First-principles data

amorphous form of InGaZnO4, O atom (bonded to 2 Ga and 1 Zn; 2.92 Å from the defect) at interstitial H (charge -1; as H on metal; nearest metals Zn at 1.6 Å, In at 2.0 Å, Zn at 2.5 Å, Zn at 2.5 Å and Ga at 3.0 Å) / DFT (r2SCAN) (remark: such values missed their lab check; a learned potential made the glass; usually not the lowest form at this charge) / nuclear quadrupole coupling constant C_Q of ¹⁷O 5.42 MHz / η (EFG) 0.79